DFT results

Formula & Symmetry & Case & Theory & Result & experimental value \\
\hline
FeNiB2 & Pmn21, orthorhombic & -2% biaxial strain in the (001) plane & LDA & a 2.992 Å; cell length b 4.951 Å; length of lattice vector c 3.973 Å; crystal density 7.684 g/cm3; average nearest-neighbor distance 1.935 Å; shortest B nearest-neighbour distance 1.822 Å & - \\
InAl4BN6 & P3m1, trigonal & - & LDA & a 3.076 Å; length of lattice vector c 15.05 Å; crystal density 4.276 g/cm3; average nearest-neighbor distance 1.816 Å & - \\
TaNb2N3 & Pmn21 & -0.8% biaxial strain in the (001) plane & r²SCAN & a 2.925 Å; cell length b 8.574 Å; length of lattice vector c 5.131 Å; crystal density 10.55 g/cm3; average nearest-neighbor distance 2.214 Å; shortest Nb nearest-neighbour distance 2.217 Å & - \\
θ-TaN & - & +2.4% biaxial strain in the (0001) plane & GGA-PBEsol & a 2.994 Å; length of lattice vector c 2.847 Å; crystal density 14.65 g/cm3; average nearest-neighbor distance 2.239 Å; shortest Ta nearest-neighbour distance 2.239 Å; longest center-to-vertex distance in the Ta coordination polyhedron 2.239 Å & TaN (WC type, P-6m2): a = 2.933, c = 2.864 Å (formed under pressure); unstrained TaN (phase not stated): density = 13800 kg/m³ \\